Calculated properties

## MgO in Fm-3m, Ni on Mg's site, charge 0, spin 1, about Oh symmetry, nucleus: Mg with 6 O at 2.10 Å, 4.21 Å from the atom with the most spin, mean of 6 alike
r2SCAN on HSE06 geometries results
remark: the isotropic part lacks core polarization
isotropic hyperfine constant a(²⁵Mg): -0.96 MHz
anisotropic ²⁵Mg hyperfine coupling constant b (A∥ = a + 2b): -0.16 MHz